When FrCuUSe3 in Cmcm is calculated with r2SCAN+rVV10, the EFG tensor eigenvalue Vzz for Fr is 16.2 ×10²¹ V/m², the EFG asymmetry parameter η at the Fr site is 0.75, the EFG tensor eigenvalue Vzz for Cu is -0.60 ×10²¹ V/m², the EFG asymmetry parameter η at the Cu site is 0.40, the magnitude of CQ(Cu) is 3.19 MHz and the highest ν_NQR(Cu) is 1.64 MHz.
We ran r2SCAN+U shifted to the HSE06 gap on Cr3Mn3O16Sn2 in Cm, monoclinic and found that its n(589 nm) at 30° from c is 2.37, its principal refractive index at 589 nm (30° from a) is 2.65 and its b-axis refractive index at 589 nm is 2.73.
We ran r2SCAN on In2NbRh3 in P4/mmm, tetragonal and found that its hyperbolic bandwidth is 0.00 eV and its absorptive part ε2 of the interband dielectric function averaged from 800 to 2500 nm is 34.
When MnP2SrTc in I-4m2, tetragonal is calculated with r2SCAN, the EFG tensor eigenvalue Vzz for P is -0.19 ×10²¹ V/m² and the EFG asymmetry parameter η at the P site is 0.79.